Calculated properties

Calculations on R-3m SrCN2(01-12) on P31c Si3N4(10-10) with r2SCAN+rVV10 yield a work of separation of 1.93 J/m², a shortest distance across of 1.76 Å and an interface dipole of -2.74 eV.
With DFT-r2SCAN, we obtain for Hf2InTc [Fm-3m] a bulk modulus of 155 GPa.
Calculations on Bi2Te2Se/MoSe2 bilayer with HSE06 with r2SCAN's spin-orbit shift yield a calculated lower sheet's gap of 1.79 eV.
Calculations on CuPd (110) on top of NaTaO3 (001) (orthorhombic perovskite structure) with r2SCAN+rVV10 with HSE06 band edges yield an electron barrier of 0.586 eV.
Calculations on the Bi2OS2 (001) [P4/nmm]/BaMoO4 (001) [I4_1/a] interface with r2SCAN+rVV10 with HSE06 band edges yield a valence offset (film less substrate) of 2.70 eV and a conduction offset (film less substrate) of -1.88 eV.
With r2SCAN+rVV10, we obtain for P63/mmc WSe2(0001) on P3121 Se(10-10) a work of separation of 0.258 J/m², a shortest distance across of 3.34 Å and an interface dipole of 0.0165 eV.
With r2SCAN+rVV10 with HSE06 band edges, we obtain for F-43m ZnSe(110) on C2/m Ga2O3(100) a valence offset (film less substrate) of 2.19 eV and a conduction offset (film less substrate) of 0.365 eV.
Calculations on MgS (100) [Fm-3m] contacted by WC (10-10) [P-6m2] with r2SCAN+rVV10 with HSE06 band edges (remark: this method failed a lab check: a barrier's change between two metals on one substrate) yield an electron barrier of 1.74 eV and a hole barrier of 2.10 eV.
With r2SCAN+rVV10 with HSE06 band edges, we obtain for InGaZnO4 (11-20) [R3m] contacted by HoRh (110) [Pm-3m] (remark: this method failed a lab check: a barrier's change between two metals on one substrate; 4f levels left out) an electron barrier of -0.144 eV and a hole barrier of 3.13 eV.
With r2SCAN+rVV10 with HSE06 band edges, we obtain for P4/mmm TlAlF4(001) on P4/mbm RbAlF4(001) a valence offset (film less substrate) of 2.12 eV and a conduction offset (film less substrate) of -2.27 eV.
With DFT-r2SCAN, we obtain for ordered MgSiAs0.5P1.5 [C2] a volume of 21.4 Å³/atom.
With r2SCAN+rVV10, we obtain for CuRhO2 (01-12) [R-3m] with a Pt (100) [Fm-3m] overlayer (remark: this method failed a lab check: work of separation) a work of separation of 2.50 J/m².